Simulation summary

Formula & Symmetry & Theory & Density of states within about 0.2 eV of the Fermi level [states/eV per atom] & Mean Fermi velocity [10⁵ m/s] & Spin polarisation near the Fermi level [%] & Largest spin moment on one atom [μB] \\
\hline
InPu & #123 & BLYP & 2.264 & 1.788 & 79.25 & 5.471 \\